- Bi₃SSbTe₅ (space group P1), [010]–[100] shear strain: +0.75%: PBE+D3(BJ) (remark: doubtful: it relaxed to a cell whose proportions differ from the given one's by over 8%) strain energy 0.162 meV atom⁻¹, stress in shear 0.212 GPa
- Al₂NbTi (space group Fm3̄m): MACE-MPA-0 (machine-learned potential) formation energy from the elements -0.1 eV per atom